The reaction ZnCl2(PMe3)* + PMe3(g) → ZnCl2(PMe3)2* at a top Zn atom (originally bonded to 3 O) on clean (10-10) facet of wurtzite-structure ZnO (1.34 nm² cell) was studied in RPBE//r2SCAN+rVV10 (remark: not checked against measurements; a state may be metastable), where its reaction energy of the ligand uptake step equals -0.12 eV.
The reaction AlH2* + F* + H2(g) → AlH3* + HF(g) at a top Al atom (originally bonded to 5 F) on non-crystalline AlF3 (1.39 nm² cell) was studied in ωB97M-V//r2SCAN+rVV10 (remark: not checked against measurements; a state may be metastable; one site of one small amorphous model), where its reaction energy of the ligand uptake step equals 2.26 eV.
Within RPBE//r2SCAN+rVV10, the reaction Ni(acac)* + Cl* + Hacac(g) → Ni(acac)2* + HCl(g) at the added Ni atom (originally bonded to 4 Cl) on NiCl2(10-14) with one added NiCl2 unit (1.44 nm² cell) (remark: not checked against measurements) is found to have a reaction energy of the ligand uptake step of 0.74 eV.
Within ωB97M-V//r2SCAN+rVV10, the reaction Al(C2H5)2* + F* + Zn(C2H5)2(g) → Al(C2H5)3* + ZnF(C2H5)(g) at a top Al atom (originally bonded to 3 F and 3 O) on α-Al2O3(0001) slab with a fluorinated surface holding 10.2 F per nm² (in a rebuilt form of the surface, 1.37 nm² cell) (remark: not checked against measurements; a state may be metastable; the starting site has a lower form; the surface has many rebuilt forms, and lower ones may exist) is found to have a reaction energy of the ligand uptake step of 1.14 eV.
Within ωB97M-V//r2SCAN+rVV10, the reaction Zr(NMe2)* + F* + Ga(NMe2)3(g) → Zr(NMe2)2* + GaF(NMe2)2(g) at a top Zr atom (originally bonded to 6 F) on β-ZrF4(100) surface (1.54 nm² cell) (remark: not checked against measurements; a state may be metastable) is found to have a reaction energy of the ligand uptake step of 0.36 eV.
The reaction ZrCl2* + F* + HCl(g) → ZrCl3* + HF(g) at a top Zr atom (originally bonded to 6 F) on non-crystalline ZrF4 (1.39 nm² cell) was studied in r2SCAN+rVV10 (remark: not checked against measurements; a state may be metastable; one site of one small amorphous model), where its reaction energy of the ligand uptake step equals 0.73 eV.
Within rev-vdW-DF2//r2SCAN+rVV10, the reaction SnH2* + F* + SiH4(g) → SnH3* + SiH3F(g) at a top Sn atom (originally bonded to 5 O and 1 F) on fluorinated rutile SnO2(110) (9.3 F/nm²) (1.29 nm² cell) (remark: not checked against measurements; a state may be metastable; sensitive to the slab's thickness) is found to have a reaction energy of the ligand uptake step of 0.58 eV.
The reaction Hf(CH3CN)* + CH3CN(g) → Hf(CH3CN)2* at a top Hf atom (originally bonded to already come out onto the surface, 6.3 Å from its site, and has 6 F) on HfO2(-111) (monoclinic, fluorinated surface, 18.3 F/nm²) (in a rebuilt form of the surface, 1.31 nm² cell) was studied in RPBE//r2SCAN+rVV10 (remark: not checked against measurements; the surface has many rebuilt forms, and lower ones may exist; the surface is metastable, as it has a lower form), where its reaction energy of the ligand uptake step equals -1.03 eV.
Within RPBE//r2SCAN+rVV10, the reaction Hf(C2H5)* + F* + C2H6(g) → Hf(C2H5)2* + HF(g) at a top Hf atom (originally bonded to already come out onto the surface, 6.3 Å from its site, and has 6 F) on HfO2(-111) (monoclinic, fluorinated surface, 18.3 F/nm²) (in a rebuilt form of the surface, 1.31 nm² cell) (remark: not checked against measurements; the surface has many rebuilt forms, and lower ones may exist; the surface is metastable, as it has a lower form) is found to have a reaction energy of the ligand uptake step of 2.73 eV.
The reaction Mg* + F* + CH3OH(g) → Mg(OCH3)* + HF(g) at a top Mg atom (originally bonded to 5 F) on MgF2(110) (1.58 nm² cell) was studied in RPBE//r2SCAN+rVV10 (remark: not checked against measurements), where its reaction energy of the ligand uptake step equals 0.93 eV.
Within HSE06-D3(BJ)//r2SCAN+rVV10, the reaction In(hfac)2* + F* + Hhfac(g) → In(hfac)3* + HF(g) at a top In atom (originally bonded to 3 O and 3 F) on bixbyite-structure In2O3(111) fluorinated to 3.4 F per nm² (1.78 nm² cell) (remark: not checked against measurements; a state may be metastable) is found to have a reaction energy of the ligand uptake step of 1.01 eV.
Within r2SCAN+rVV10, the reaction Sc* + Hacac(g) → Sc(acac)* + H* (on O) at a top Sc atom (originally bonded to 5 O) on clean Sc2O3(111) surface of the bixbyite phase (1.67 nm² cell) (remark: not checked against measurements; a state may be metastable) is found to have a reaction energy of the ligand uptake step of -2.32 eV.
The reaction Ga* + F* + Hacnac(g) → Ga(acnac)* + HF(g) (acnac = 4-iminopent-2-en-2-olate) at a top Ga atom (originally bonded to 3 F and 2 O) on fluorinated β-Ga2O3 (010) surface with an F coverage of 11.6 nm⁻² (1.37 nm² cell) was studied in RPBE//r2SCAN+rVV10 (remark: not checked against measurements; the surface is metastable, as it has a lower form), where its reaction energy of the ligand uptake step equals -0.30 eV.
Within rev-vdW-DF2//r2SCAN+rVV10, the reaction Ti(acac)3* + F* + Hacac(g) → Ti(acac)4* + HF(g) at a top Ti atom (originally bonded to 4 O and 2 F) on fluorinated anatase TiO2(101), with 10.3 F per nm² (1.16 nm² cell) (remark: not checked against measurements; a state may be metastable; crowded by its periodic images) is found to have a reaction energy of the ligand uptake step of 0.68 eV.
The reaction Sc* + F* + Ga(NMe2)3(g) → Sc(NMe2)* + GaF(NMe2)2(g) at a top Sc atom (originally bonded to 5 F) on 5-fold site on the ScF3(100) surface (1.62 nm² cell) was studied in r2SCAN+rVV10 (remark: not checked against measurements; a state may be metastable), where its reaction energy of the ligand uptake step equals 0.37 eV.
The reaction La(py)* + pyridine(g) → La(py)2* (py = pyridine) at a top La atom (originally bonded to 9 F) on (0001) LaF3 (1.33 nm² cell) was studied in rev-vdW-DF2//r2SCAN+rVV10 (remark: not checked against measurements; a state may be metastable), where its reaction energy of the ligand uptake step equals 0.08 eV.